Q: What does r2SCAN+rVV10 give for monoclinic HfO₂ (P21/c) with uncompensated O vacancies on 1.56% of O sites (epitaxially matched to polar-phase (111) at 0% in-plane biaxial strain, oriented to minimize its own energy, Hf₃₂O₆₃ cell) (remark: the monoclinic phase is strongly distorted)?
A: The average Born effective charge of Hf is 5.16 e and the average Born effective charge of O is -2.62 e.